HfMo5CN5 (P3m1), -1.5% biaxial strain in the (0001) plane
functional: PBE
strain normal to the (0001) plane: 0.791 %

ZnTlGe (P6<sub>3</sub>mc)
functional: PET-MAD-S 1.6 (machine-learned potential)
energy of formation: 0.18 eV per atom

MgIn<sub>2</sub>HfO<sub>6</sub> (P-3m1), ε = +2.25% along [11-20], all other strain components zero
functional: PET-MAD-S 1.6 (machine-learned potential)
energy relative to the unstrained cell: 4.380 meV/atom
uniaxial stress, positive in tension: 4.804 GPa

Sc<sub>2</sub>SeTe<sub>2</sub> (R3m)
functional: PBE+D3(BJ)
density: 5.230 g/cm³
mean distance to the nearest neighbour: 2.773 Å
lattice constant a: 3.999 Å
lattice constant c: 29.16 Å
mean distance from the Sc site to its 6 nearest neighbours: 2.861 Å

AsTaSe<sub>4</sub> (Cmmm)
functional: PBE
density of states within about 0.2 eV of the Fermi level: 0.277 states/eV per atom

Nb<sub>3</sub>Ir<sub>3</sub>SnGeSi<sub>2</sub> (Pm)
functional: rev-vdW-DF2
energy of formation: -0.33 eV per atom

ZnGe2Sn3O6 (P4mm)
functional: r2SCAN
calculated band gap: 1.52 eV

Si<sub>3</sub>P<sub>4</sub> (P6<sub>3</sub>)
functional: PBE
transverse speed of sound in a polycrystal: 3.852 km/s
elastic Debye temperature: 459.3 K

In2S3 (R-3m), +1% uniaxial strain along [1-100]
functional: LDA
energy relative to the unstrained cell: 0.674 meV/atom
uniaxial stress, positive in tension: 1.012 GPa

ordered Ge<sub>1.5</sub>Si<sub>1.5</sub>N<sub>4</sub> (Pm)
functional: PBEsol
hole mass (harmonic mean over directions): 1.259 m_e

SnSi<sub>5</sub> (Imm2)
functional: PET-OMAD-S (machine-learned potential)
bulk modulus: 76 GPa

HfV<sub>4</sub>C<sub>3</sub> (P6<sub>3</sub>/mmc), ε_[0001] = -2%, uniaxial
functional: PET-MAD-S 1.6 (machine-learned potential)
volume: 11.1 Å³ per atom

PaBr<sub>4</sub> (I4<sub>1</sub>/amd)
functional: LDA
largest spin moment on one atom: 0.997 μB

spinel ZnIn<sub>2</sub>O<sub>4</sub>, ε_[001] = -2.4%, uniaxial
functional: PET-MAD-S 1.6 (machine-learned potential)
volume: 12.6 Å³ per atom

PdHfO<sub>3</sub> (R-3), ε_[0001] = +1%, uniaxial
functional: PBE
density of states within about 0.2 eV of the Fermi level: 1.074 states/eV per atom
energy relative to the unstrained cell: 0.457 meV/atom
uniaxial stress, positive in tension: 1.149 GPa

Ga5P4As (R3m)
functional: LDA
lattice constant a: 3.846 Å
lattice constant c: 47.11 Å
density: 4.519 g/cm³
mean distance to the nearest neighbour: 2.343 Å

In<sub>3</sub>GaSb<sub>2</sub>As<sub>2</sub> (R3m)
functional: SevenNet-l3i5 (machine-learned potential)
elastic constant C44: 14.96 GPa
Poisson's ratio (Hill average): 0.318
Vickers hardness (empirical estimate): 2.510 GPa
longitudinal speed of sound in a polycrystal: 3.423 km/s
transverse speed of sound in a polycrystal: 1.768 km/s
elastic Debye temperature: 186.6 K

Fe<sub>6</sub>CoPt (P4/mmm)
functional: PET-OMat-S (machine-learned potential)
shear modulus (Hill average): 71.46 GPa
Young's modulus (Hill average): 187.5 GPa
elastic constant C11: 281.3 GPa
elastic constant C12: 68.86 GPa
elastic constant C13: 143.8 GPa
elastic constant C33: 217.8 GPa

KGdMo<sub>2</sub>O<sub>6</sub> (P4/mmm)
functional: PET-OMat-S (machine-learned potential)
volume: 13.1 Å³ per atom

Al<sub>4</sub>C<sub>2</sub>Ge (R3m)
functional: PBE
density of states within about 0.2 eV of the Fermi level: 0.261 states/eV per atom

Si<sub>3</sub>CGe<sub>2</sub> (P3m1), under biaxial strain of +3% in the (0001) plane
functional: MACE-MPA-0 (machine-learned potential)
energy relative to the unstrained cell: 12.49 meV/atom
mean in-plane stress, positive in tension: 3.718 GPa

IrNi<sub>3</sub>Ge<sub>4</sub> (P2<sub>1</sub>/m)
functional: PBE
mean distance from the Ir site to its 10 nearest neighbours: 2.652 Å

BaMg2Bi2 (P-3m1), -3% biaxial strain in the (0001) plane
functional: r2SCAN+rVV10
energy relative to the unstrained cell: 16.18 meV/atom
mean in-plane stress, positive in tension: -2.658 GPa

TaVN2 (P4/mmm)
functional: MACE-MPA-0 (machine-learned potential)
remark: not the ground state
volume: 9.8 Å³ per atom